First-principles data

We ran r2SCAN on a substitutional chromium impurity at the molybdenum site (Cr_{Mo}) in V₂MoAl (P4₂/mmc) (substituted fraction x = 1/8) and found that its lattice constant a is 4.782 Å, its lattice constant c is 4.912 Å, its mean distance from the doped site to its 14 nearest neighbours is 2.772 Å and its change in volume per atom is -1.065 %.
We ran r2SCAN on Ra₂CaBi₂ (Cc) and found that its calculated widest gap near the Fermi level is 0.975 eV and its calculated gap between filled and empty levels is 0.975 eV.
When a neutral carbon vacancy defect (VC) (site 2 of 6) in Ta₃NbTi₂C₆ (P3m1) (48-atom cell, chemical potentials of the pure elements) is calculated with PET-OMAD-S (machine-learned potential), the formation energy is 0.5 eV.
We ran HSE06 on a substitutional lead impurity at the aluminum site (PbAl) (site 2 of 2) in InAl₂B₂As₅ (Cm) (substituted fraction x = 1/6) and found that its calculated gap between filled and empty levels is 0.000 eV.